Calculated properties

C$_{5}$H$_{6}$ClN$_{3}$O$_{3}$ (P2$_{1}$/c, No. 14)
functional: hybrid DFT (HSE06)
computed band gap: 3.69 eV